{"formula": "W₂Al", "sg": "P4/nmm, no. 129", "xc": "r2SCAN", "mass density [g/cm3]": 14.07, "decomposition energy ΔEd (compound minus competing phases) [meV per atom]": 38, "electronic density of states at the Fermi level N(EF) [per eV per atom]": 0.51}
{"formula": "PbY₇Bi₈Te₂₄", "sg": "R3m, no. 160", "xc": "r²SCAN+rVV10", "mass density [g/cm3]": 6.59, "decomposition energy ΔEd (compound minus competing phases) [meV per atom]": 52, "E_coh per atom [eV atom⁻¹]": 3.69, "electronic density of states at the Fermi level N(EF) [per eV per atom]": 0.16}